{"formula": "elementary step Mo(cyclo[C(CHCH3)CHCHCHCH])(ads) → Mo(ads) + cyclo[C(CHCH3)CHCHCHCH](ads) on the Mo(110) surface", "xc": "r2SCAN+rVV10//rev-vdW-DF2", "remark": "the same calculation in rev-vdW-DF2 missed its lab check; the barrier may be far too high, as the path may not begin at the reactant's lowest pose", "Ea from the adsorbed reactant [eV]": 0.49}
{"formula": "CHC(C)C* → CHCC* + C* on Ru(10-15)", "xc": "RPBE//rev-vdW-DF2", "Ea from the adsorbed reactant [eV]": 0.67}